Crystal, System, Method, Remark, Result
"Si(100)-(2×1) with each dimer carrying OH on one atom and H on the other, OH always on the same side of the row", "reaction O-H* + SiMe3(NMe2) → O-SiMe3* + HNMe2 (first ligand exchange), 1.18 nm² supercell", RPBE//r²SCAN+rVV10, not checked against measurements, "adsorption energy before reaction, E(adsorbed) − E(separated) 0.05 eV; net reaction energy including product desorption, from separated reactants to separated products -0.58 eV; energy of the adsorbed products relative to the separated reactants, before desorption -0.42 eV; E_des of the gaseous product -0.16 eV"
clean Ge(001)-2×1, "reaction SiH2Cl2(g) → SiHCl2* + H* (dissociative adsorption; SiHCl2 goes to the Ge atom and H to the Si atom) at the two atoms of one dimer (bare Ge and bare Si), 2.56 nm² cell", HSE06-D3(BJ)//r²SCAN+rVV10, not checked against measurements, "adsorption energy before reaction, E(adsorbed) − E(separated) -0.71 eV; reaction energy relative to the separated reactants -2.20 eV"
"HfO2(-111) (monoclinic, chlorinated surface, 9.2 Cl/nm²)", "ligand transfer Cl* + CH3COOH → CH3COO* + HCl, which hands CH3COO to a top Hf atom (originally bonded to 4 O and 3 Cl), 1.31 nm² supercell", RPBE//r²SCAN+rVV10, not checked against measurements; includes the strain of a crowded layer, "E_ads of the reactant prior to reaction (more negative = stronger binding) 0.34 eV; energy of the separated products relative to the separated reactants, in the most stable surface configuration found -0.09 eV"
OH-terminated α-cristobalite SiO2(101) (4.9 single silanols/nm²), "etch step (*CH2)2(*O)SiF + H(g) → (*CH2)(*O)SiF• + *CH3 (H• breaking the Si-C back bond, from the C side; CH2 in place of two of the site's O neighbours), 1.63 nm² supercell", rev-vdW-DF2//r²SCAN+rVV10, not checked against measurements, E_ads of the reactant prior to reaction (more negative = stronger binding) -0.07 eV
chlorine-passivated germanium (111) surface, "reaction GeH4(g) + Cl* → H* + GeH3Cl(g) (exchange with a surface group; the two bonds swap partners) at a surface Ge atom, 1.25 nm² supercell", HSE06-D3(BJ)//r²SCAN+rVV10, not checked against measurements, "adsorption energy before reaction, E(adsorbed) − E(separated) -0.19 eV; net reaction energy including product desorption, from separated reactants to separated products 0.03 eV; energy of the adsorbed products relative to the separated reactants, before desorption -0.32 eV; E_des of the gaseous product 0.35 eV"
bare IrO2(110), "etch step Cl2(g) → 2 Cl (each on 1 Ir) (Cl2 breaking its Cl-Cl bond), 1.20 nm² cell", RPBE//r²SCAN+rVV10, not checked against measurements, E_ads of the reactant prior to reaction (more negative = stronger binding) -0.73 eV
"otherwise H-covered Si(001)-2×1, with one C atom in the nearest like top site that isn't bonded to the site", "reaction Ge2H6(g) → GeH3* + GeH3* (dissociative adsorption) at the two atoms of one dimer (bare Si and bare Si), 2.36 nm² cell", HSE06-D3(BJ)//r²SCAN+rVV10 with a ωB97M-V cluster correction, not checked against measurements, "adsorption energy before reaction, E(adsorbed) − E(separated) -0.56 eV"
β-Si3N4(0001) surface with 6.0 NH2 and 6.0 NH groups per nm², "etch step (*N)2(*NH)SiF + HCOOH(g) → (*N)2SiF(OCHO)···*NH2 (HCOOH adding across the Si-N back bond (to *NH)), 1.50 nm² supercell", RPBE//r²SCAN+rVV10, not checked against measurements, "E_ads of the reactant prior to reaction (more negative = stronger binding) -0.14 eV; reaction energy from the separated reactants to the product 1.28 eV; best-site reaction energy, ΔEr, with the separated reactants as the zero of energy 1.26 eV"
Ga-adatom-stabilized clean GaN(0001)-(2×2) surface, "reaction SiH4(g) → SiH3* + H* (dissociative adsorption; SiH3 goes to the Ga adatom and H to the Ga rest atom) at an adatom and the nearest rest atom (bare Ga and bare Ga), 1.05 nm² supercell", HSE06-D3(BJ)//r²SCAN+rVV10, not checked against measurements, "adsorption energy before reaction, E(adsorbed) − E(separated) -0.66 eV; E(product, best site found) − E(separated reactants) -1.70 eV"
bare Si(001)-2×1 surface with one Ga atom occupying the closest equivalent top-layer position that has no bond to the site, "reaction SiH4(g) → SiH3* + H* (dissociative adsorption) at the two atoms of one dimer (bare Si and bare Si), 2.36 nm² supercell", HSE06-D3(BJ)//r²SCAN+rVV10, not checked against measurements, "adsorption energy before reaction, E(adsorbed) − E(separated) -0.57 eV; reaction energy relative to the separated reactants -2.35 eV"
"hydroxylated (0001) surface of wurtzite-type ZnO, bearing 5.6 bridging OH groups per square nanometre", "reaction O-H* + Ga(NMe2)3 → O-Ga(NMe2)2* + HNMe2 (first ligand exchange), 1.08 nm² supercell", RPBE//r²SCAN+rVV10, not checked against measurements; the polar slab has an unscreened field, "adsorption energy before reaction, E(adsorbed) − E(separated) -0.41 eV; net reaction energy including product desorption, from separated reactants to separated products -1.15 eV; reaction energy for the lowest-energy site found, between separated reactants and separated products -1.26 eV; energy of the adsorbed products relative to the separated reactants, before desorption -1.26 eV; E_des of the gaseous product 0.11 eV"
(100)-oriented HfF4 surface, "ligand transfer F* + AlCl(CH3)2 → Cl* + AlF(CH3)2, which hands Cl to a top Hf atom (originally bonded to 6 F), 1.52 nm² supercell", rev-vdW-DF2//r²SCAN+rVV10, not checked against measurements, "E_ads of the reactant prior to reaction (more negative = stronger binding) -1.45 eV; reaction energy ΔE = E(separated products) − E(separated reactants) 0.01 eV; ΔE from separated reactants to adsorbed products, prior to desorption -1.43 eV; desorption energy (E_des) of the gas-phase product 1.44 eV"